DFT results

SiCl4 adsorbed on fluorinated bixbyite Y2O3(111), with 9.3 F per nm², coverage 0.52 per nm², intact | rev-vdW-DF2//r²SCAN+rVV10 (remark: not checked against measurements; partly dissociated, with a bond stretched by over 18%; one of several forms of this termination) | E$_{slab}$+ads − E$_{slab}$ − E$_{ads}$,free -1.50 eV
a-Ga-Zn-O (cation ratio Ga:Zn = 2:1), Ga atom (bonded to 4 O; 3.76 Å from the defect) at an O vacancy holding one H (charge -1; as H on metal; the missing O was bonded to 2 Ga and 1 Zn; nearest metals Ga at 1.3 Å, Ga at 2.0 Å, Zn at 2.1 Å, Ga at 3.1 Å and Ga at 3.3 Å) | LAK on r²SCAN geometries (remark: such values missed their lab check; a learned potential made the glass; metals trap two of the electrons, and in HSE06 such forms are almost never as stable as charge +1) | ⁷¹Ga quadrupolar coupling constant C_Q 21.9 MHz
oxygen interstitial embedded in the layer of an unsupported 2H-MoTe$_2$ monolayer | dielectric-dependent range-separated hybrid r²SCAN (remark: such values missed their lab check) | (1+/0) level relative to the valence band maximum 0.14 eV | (1+/0) level's depth below the conduction band minimum 1.76 eV | (+1/0) transition level referenced to vacuum -5.26 eV
TaAs (space group I4$_1$md, tetragonal), freestanding nanowire (growth direction [100], diameter 1.01 nm), modeled as a periodic Ta$_8$As$_8$ cell of 16 atoms | RPBE on rescaled r²SCAN geometries (remark: partly reconstructed from the ideal cut) | N(E$_F$) 0.582 states/(eV atom)
HCl on beta-Si$_3$N$_4$ (0001) having 6.0 OH/nm² plus 6.0 NH/nm², molecular adsorption, coverage 0.67 nm⁻² | CCSD(T)-corrected RPA+rSE//r²SCAN+rVV10 (remark: not checked against measurements; the surface is metastable, as it has a lower form) | E$_{slab}$+ads − E$_{slab}$ − E$_{ads}$,free -0.25 eV
amorphous HfO$_2$ with 6.7×10¹⁴ OH/cm², reaction O-H* + Hf(OtBu)4 → O-Hf(OtBu)3* + tBuOH (Hf(OtBu)4 = tetrakis(tert-butoxo)hafnium) at a full inhibitor layer of (dimethylamino)trimethylsilane (bound by SiMe3(NMe2) + H* → SiC3H9* + C2H7N; 2.5 per nm²), less one molecule per cell,, surface cell area 1.19 nm² | HSE06-D3(BJ)//r²SCAN+rVV10 (remark: not checked against measurements; crowded by its periodic images; one patch of a glass that a learned potential made) | energy barrier with respect to the adsorbed state 1.63 eV
gaseous NiF3, name: nickel trifluoride | CCSD(T)//ωB97X-D3(BJ) (remark: not checked against measurements; an electronic state is unsure; not a one-electron transition, so may not be a spectrum's first strong band) | ionisation energy (vertical) 14.20 eV
methylated amorphous SiO$_2$ with 2.8 Si-CH$_3$/nm² and 1.4 OH/nm² (model of SiOCH), reaction OH* + EtOH → OEt* + H2O (EtOH = ethanol), 1.45 nm² slab cell, gas phase at 10 Pa | transition-state theory on r²SCAN+rVV10 (remark: this method missed its lab check on sticking probabilities; one patch of a glass that a learned potential made; the slab may have a lower form; with estimated vibrations) | Arrhenius E$_a$ of the reaction from the adsorbed state at 250 °C 1.16 eV | log10 of the first-order pre-exponential factor for reaction of the adsorbed species in s⁻¹ at 250 °C 11.6 | base-10 logarithm of the unimolecular rate constant from the adsorbed state in s⁻¹ at 250 °C 0.5 | log10 of the backward rate constant (s⁻¹) at 250 °C 3.9 | log10 γ (γ = reaction probability per collision) at 250 °C -9.7
GaN, Ni$_{i}$ center, charge +1, spin 1/2, about Cs symmetry, nucleus: Ni with 3 N at 1.92 to 1.98 Å and 6 Ga at 2.31 to 2.46 Å, part of the defect and with the most spin | DFT-HSE06 | net spin within the atom's Voronoi cell 0.866 electrons | atomic s spin population ρ$_s$ (PAW sphere) 0.005 electrons | p-orbital spin population in the atom's PAW sphere 0.009 electrons | d-orbital spin population in the atom's PAW sphere 0.842 electrons
amorphous Ga$_2$O$_3$, O atom (bonded to 3 Ga; 3.81 Å from the defect) (the lower in coupling of 2 such) at interstitial H (charge +1; as a hydroxyl; nearest metals Ga at 2.3 Å, Ga at 2.4 Å, Ga at 2.5 Å, Ga at 2.7 Å and Ga at 3.1 Å) | LAK on r²SCAN geometries (remark: such values missed their lab check; a learned potential made the glass) | C_Q (e²qQ/h) of ¹⁷O -3.52 MHz
Si$_{28}$B$_6$P$_4$O$_{75}$ model of BPSG with three B and two P for every 14 Si, reaction P=O + H2O → P(OH)-OH of one molecule with one P=O bond, at one 1.46 Å double bond between the attacked P (bonded to 4 O) and O (bonded to 1 P), selected for its low transition state | PBE0-D3(BJ) on r²SCAN+rVV10 geometries (remark: the glass is a bond-switching model) | calculated E$_{LUMO}$ − E$_{HOMO}$ at Γ for the starting cell without the molecule 7.63 eV | calculated reactant-state energy gap of the cell at the Gamma point (molecule alongside) 7.73 eV | calculated cell bandgap at the Γ point after the reaction 7.54 eV
amorphous multicomponent oxide with In, Ga and Zn cations in a mole ratio of 2:2:1, Ga atom (bonded to 5 O; 4.00 Å from the defect) at interstitial H (charge +1; as a hydroxyl; nearest metals Zn at 2.4 Å, In at 2.4 Å, Zn at 2.6 Å, Ga at 2.7 Å and Zn at 2.9 Å) | LAK on r²SCAN geometries (remark: such values missed their lab check; a learned potential made the glass) | ⁷¹Ga quadrupolar coupling constant C_Q 8.6 MHz
splitting of chemisorbed SiHF into adsorbed SiF and a hydrogen adatom on Si-terminated WSi$_2$(112) with the tetragonal structure | rev-vdW-DF2 (remark: the barrier may be too low, as DFT didn't follow the whole path) | r(Si···H) of the scissile bond in the transition structure 1.99 Å | absolute value of the transition-state imaginary frequency, frozen slab 368 cm^-1 | total net Bader charge of the adsorbed species in the TS geometry -0.32 e | zero-point energy correction to the forward activation energy -0.05 eV
unmodified TiN (100) surface, ordered monolayer of the amine C8H19N (R-NH2 → RNH2*, R = octyl), grafting density 3.74 molecules/nm², 1 per simulation cell | optB88-vdW on rev-vdW-DF2 geometries (remark: not checked against measurements) | per-molecule reaction energy ΔE$_r$ (from the uncoated surface and gaseous reactant, ΔE$_r$ < 0 favorable) -1.74 eV
rutile TiO$_2$, (101) film coherently strained to MoO$_2$, space group P1, axes of the ideal rutile cell, single domain at 0 K and constant strain | r²SCAN+rVV10 with PBEsol's Born charges and ε∞ (remark: this method missed its lab check; undoped rutile TiO2 comes out much too soft) | large-signal out-of-plane permittivity over ±1 MV/cm 126 | out-of-plane induced polarization at 1 MV/cm (stiffer sense) 11.03 μC/cm² | energy-storage density W at 1 MV/cm normal to the film in the stiffer sense 5.53 J/cm³
an isolated pair of neutral Li and K atoms, lowest electronic state found, relative to the separate atoms | scalar-relativistic r²SCAN (remark: not checked against measurements) | interatomic potential at 2 Å 1.267 eV | interatomic potential at 2.2 Å 0.679 eV | interatomic potential at 2.4 Å 0.237 eV | interatomic potential at 2.6 Å -0.093 eV | interatomic potential at 2.8 Å -0.325 eV